{"formula": "Rb4SBr2", "sg": "I4_1/amd", "case": "Ba(Rb) defect", "xc": "a hydrogen-like model (on r2SCAN+rVV10's band mass)", "remark": "a hydrogen-like estimate", "dopant donor level below the CBM (HSE06) [eV]": 0.16, "HSE06 depth of the defect's deepest level from the nearer band edge [eV]": 0.16}